Fe1 In1 Pt2 (space group P4/mmm, No. 123) by DFT-r2SCAN -> maximum local moment m$_{max}$ 3.37 Bohr magnetons, net magnetization 0.00 T, unsigned degree of spin polarisation at E$_F$ 0.00 %, min(E$_{non}$-FM) − E$_{FM}$ -11 meV per magnetic atom